First-principles data

compound	space group	functional	result
Ba₂LaBiO₆	C2/m	r²SCAN+rVV10	density ρ 7.08 g cm⁻³; decomposition energy (negative if stable) -66 meV atom⁻¹; cohesive energy of the solid 5.50 eV atom⁻¹
PrAuGa₂ (01-12)	R-3m	r²SCAN	r2SCAN E_ads(CH₄, molecular) -0.28 eV
Rh₂ZnAl	P4/mmm	r²SCAN	modulus of rigidity (G) 105 GPa; E 270 GPa
Bi₂TiO₅	Cmc2₁	r²SCAN+rVV10	mean atomic volume 15.0 Å³ per atom
Y₇NbMo₈F₄₈	P-1	r²SCAN+U	density ρ 3.67 g cm⁻³; decomposition energy (negative if stable) 62 meV atom⁻¹
Ti₃Ge₂	P4/mbm	r²SCAN	ΔH_f -0.70 eV atom⁻¹
MgZr₇Ta₈C₁₆	P-1	r²SCAN	modulus of rigidity (G) 207 GPa; E 496 GPa
spinel MgCr₂S₄	-	r²SCAN	computed band gap E_g 1.69 eV